Simulation summary

Calculations on Fe5Si (space group P-3m1) (+0.5% biaxial strain in the (0001) plane) with GGA-PBEsol yield a DOS near EF (about ±0.2 eV) of 0.776 states/eV per atom, a spin polarisation near the Fermi level of -19.57 %, a maximum spin magnetic moment on a single atom of 2.329 Bohr magnetons, a MAE per atom (> 0 for easy axis) of -0.010 meV/atom, a Ku of -0.145 MJ/m³ and a local orbital moment on the most magnetic species of 0.038 Bohr magnetons.